Computed values

We ran a mean-field microkinetic model on optB88-vdW//rev-vdW-DF2 (worse than guessing on published processes) on thermal ALD of Ni on Ni(111) using nickelocene followed by H₂O₂ (doses: 10 Pa for 2 s then 100 Pa for 10 s, with 5 s purges) (remark: this model missed its lab check; the model has no sink for the precursor's carbon, so any that stays limits growth; no growth of Ni, with solid C favoured; that may be false, as this functional puts deposition too far uphill) and found that its net Ni gain per ALD cycle at a substrate temperature of 100 °C is 0.00 atoms/nm² and its net Ni gain per ALD cycle at a substrate temperature of 200 °C is 0.00 atoms/nm².
We ran a mean-field microkinetic model on rev-vdW-DF2 (worse than guessing on published processes) on thermal ALD of NiSi on Ni/Si-terminated NiSi(111) from NiCp2, then SiH2I2 (doses: 10 Pa for 2 s then 100 Pa for 10 s, with 5 s purges) (remark: this model missed its lab check; the model has no sink for the precursor's carbon, so any that stays limits growth; some by-products' volatility is assumed; no growth of NiSi, with solid SiC favoured; that may be false, as this functional puts deposition too far uphill; not yet steady) and found that its net Ni gain per ALD cycle at a substrate temperature of 200 °C is 0.0056 atoms/nm² and its net Si gain per ALD cycle at a substrate temperature of 200 °C is 0.0063 atoms/nm².
When thermal ALD of Ni2Si on Ni-terminated δ-Ni2Si(100) (axes b < a < c) from Ni(PF3)4, then SiH3N(CH3)2 (doses: 10 Pa for 2 s then 100 Pa for 10 s, with 5 s purges) is calculated with a mean-field microkinetic model on rev-vdW-DF2 (worse than guessing on published processes) (remark: this model missed its lab check; growth from the precursor alone may be false; saturation is unsure, as dense layers rebuild the surface; no growth of Ni2Si, with solid C favoured; that may be false, as this functional puts deposition too far uphill), the net Ni gain per ALD cycle at a substrate temperature of 100 °C is 0.057 atoms/nm², the net Si gain per ALD cycle at a substrate temperature of 100 °C is 0.11 atoms/nm², the net Ni gain per ALD cycle at a substrate temperature of 200 °C is 0.067 atoms/nm², the net Si gain per ALD cycle at a substrate temperature of 200 °C is 0.13 atoms/nm², the net Ni gain per ALD cycle at a substrate temperature of 300 °C is 0.083 atoms/nm² and the net Si gain per ALD cycle at a substrate temperature of 300 °C is 0.17 atoms/nm².
When thermal ALD of NiSi2 on Si-terminated NiSi2(111) from NiCp2, then SiH4, then H2 (doses: 10 Pa for 2 s then 100 Pa for 10 s then 100 Pa for 10 s, with 5 s purges) is calculated with a mean-field microkinetic model on optB88-vdW//rev-vdW-DF2 (worse than guessing on published processes) (remark: this model missed its lab check; growth from the precursor alone may be false; the model has no sink for the precursor's carbon, so any that stays limits growth; self-limited growth, off the film's composition, with solid SiC favoured), the net Ni gain per ALD cycle at a substrate temperature of 400 °C is 2.9 atoms/nm² and the net Si gain per ALD cycle at a substrate temperature of 400 °C is 3.1 atoms/nm².